Computed values

electron-induced fragmentation of a free AlH2(OSiH3) molecule into AlH2 + SiH3O⁺ + 2e⁻ with the ion in a rearranged structure | PBE0-D3(BJ)//ωB97X-D3(BJ) (remark: not checked against measurements) | thermodynamic energy threshold E_thr at 0 K 11.82 eV
gas-phase dissociative electron attachment e⁻ + SnMe3(OMe) → SnMe2(OMe)⁻ + CH3 | B2GP-PLYP-D3(BJ)//ωB97X-D3(BJ) (remark: not checked against measurements) | thermodynamic energy threshold E_thr at 0 K 0.94 eV